Calculated properties

[r2SCAN+D3(BJ)] MgZn₂STeSe in C2, No. 5 (remark: doubtful: it includes the strain energy of another functional's geometry): energy of mixing from MgZn2SSe2 and MgZn2STe2 in the Imm2 structure = 8.12 meV/atom